When cubic NZr is calculated with the RPA on two polymorphs (on r2SCAN's orbitals), the RPA energy relative to the other polymorph is 14 meV atom⁻¹.
We ran the RPA on two polymorphs (on r2SCAN's orbitals) on SnS (tin sulfide) [P2₁3] and found that its RPA energy relative to the other polymorph is 52 meV atom⁻¹.